formula; space group; theory; result
Sr2PdBi2; C2/m; r²SCAN+rVV10; "interband ε2 at 0.5 eV 32; interband ε2 at 0.75 eV 19; interband ε2 at 1 eV 13; interband ε2 at 1.25 eV 13; interband ε2 at 1.5 eV 11; interband ε2 at 2 eV 9.7"
Ta3CAs; Cmcm; r2SCAN meta-GGA; "interband ε2 at 3 eV 17; interband ε2 at 5 eV 10"
Mg3PdAl3Sn2; P-62m; r2SCAN meta-GGA; "interband ε2 at 0.5 eV 16; interband ε2 at 0.75 eV 13; interband ε2 at 1 eV 15; interband ε2 at 1.25 eV 35; interband ε2 at 1.5 eV 33; interband ε2 at 2 eV 35"
Cu2Te2Se5; C2/m; r²SCAN+rVV10; "interband ε2 at 3 eV 10; interband ε2 at 5 eV 5.5"